Simulation summary

According to RPBE//r2SCAN+rVV10, the reaction SiH3Cl(g) → SiH2Cl* + H* (dissociative adsorption) at the two atoms of one dimer (bare Si and bare Si) on 2×1-reconstructed clean Si(001) (2.36 nm² slab cell) (remark: not checked against measurements) has an adsorption energy before reaction (negative if bound) of -0.02 eV and a reaction energy (from the separated reactants to the product) of -1.64 eV. According to rev-vdW-DF2//r2SCAN+rVV10, the etch step (*O)3Ti(OH) + HF(g) → (*O)3TiF + H2O(g) (HF replacing OH; Ti in place of the reacting Si atom) on low-cristobalite SiO$_2$(101) carrying 4.9 single silanol (≡Si–OH) sites per nm² (periodic slab with a lateral area of 1.63 nm²) (remark: not checked against measurements; a lower adsorbed state, with the proton already passed, may exist) has an adsorption energy before reaction (negative if bound) of -0.62 eV. At the rev-vdW-DF2//r2SCAN+rVV10 level, the etch step H2O2(g) → H2O (near the surface, with no covalent bond to it) + O (on its neighbour Ge and the site's own Si), with the surface's Ge-Si parted (the first reaction of H2O2 near the Si-Ge dimer bond of (*Ge)2(*GeH)SiH) on Si$_{0.5}$Ge$_{0.5}$(100) 2×1 with a single H bonded to each dimer atom (initial first coordination shell of one Si: H at 1.49 Å and Ge at 2.38, 2.39, 2.44 Å, in-plane cell area 1.22 nm²) (remark: not checked against measurements; one random arrangement of the alloy) shows an adsorption energy before reaction (negative if bound) of -0.22 eV and a reaction energy (from the separated reactants to the product) of -3.95 eV.